DFT results

formula; space group; system; functional; result
trigonal ordered Ba1.5Ca0.5PbO4; P-3m1; -; MACE-MPA-0 (machine-learned potential); formation energy per atom -2.04 eV per atom
orthorhombic BiYO2Se; Cmcm; +1.2% biaxial strain in the (100) plane; HSE; calculated band gap 2.20 eV